First-principles data

| crystal | space group | system | functional | result |
|---|---|---|---|---|
| thortveitite-type scandium digermanate | - | (110) face, t_film = 15.4 Å | HSEsol | theoretical direct band gap 5.877 eV |
| rubidium chromium selenide RbCrSe₂ | R3̄m | (112̄0) face, t_film = 3.8 Å | optB88-vdW | theoretical bandgap energy 0.00 eV |